DFT results

crystal, functional, shortest C–W bond length between adsorbate and surface [Å], longest C–C bond in the adsorbed species [Å], internal C-H bond length of the adsorbate [Å]
adsorbed CCHCC on W(110), rev-vdW-DF2, 2.06, 1.46, 1.10